{"formula": "Sr3Y2MoO9", "sg": "P-3m1, trigonal", "xc": "evGW0@r²SCAN", "calculated direct band gap [eV]": 3.986}
{"formula": "CdPb4S5", "sg": "I4/mmm, tetragonal", "xc": "LDA", "calculated direct band gap [eV]": 0.789}
{"formula": "InGa3Al3As7", "sg": "R3m, rhombohedral", "case": "biaxial ε∥ = -2.25%, (0001) plane", "xc": "HSE06", "calculated direct band gap [eV]": 1.266, "hole effective mass (harmonic mean over directions) [mₑ]": 0.263, "E_strained − E_unstrained [meV atom⁻¹]": 12.52, "average in-plane stress (tensile positive) [GPa]": -3.890}
{"formula": "Ge3Cl4Br2", "sg": "P-3m1, trigonal", "case": "constrained to the Sn3Cl4Br2 lattice", "xc": "HSEsol", "calculated direct band gap [eV]": 3.359}